Simulation summary

Task: estimate the r²SCAN on HSE06 geometries result for the O_C–V_C center in 4H-carborundum (4H polytype, charge +1, spin 1/2, on the hexagonal site of C and the quasi-cubic site of C, about Cs symmetry).
Answer: total spin population on the C atoms 0.35 electrons, total spin population on the O atoms 0.00 electrons and total spin population on the Si atoms 0.65 electrons

Q: What does DD-PBE0 on HSE06 geometries give for the C_Si–Zn_Si center in c-elemental silicon (charge -1, spin 1/2, about Cs symmetry)?
A: The total spin population on the C atoms is 0.01 electrons, the total spin population on the Si atoms is 0.88 electrons and the total spin population on the Zn atoms is 0.11 electrons.

Q: What does DD-PBE0 on HSE06 geometries give for N on C's site in C (Fd-3m) (charge 0, spin 1/2, about C3v symmetry)?
A: The total spin population on the C atoms is 0.82 electrons and the total spin population on the N atoms is 0.18 electrons.

Q: What does r²SCAN on HSE06 geometries give for C on Si's site in β-Si3N4 (P63/m) (charge -1, spin 1/2, about C1 symmetry) (remark: this charge is never the stable one)?
A: The total spin population on the C atoms is 0.65 electrons, the total spin population on the N atoms is 0.19 electrons and the total spin population on the Si atoms is 0.16 electrons.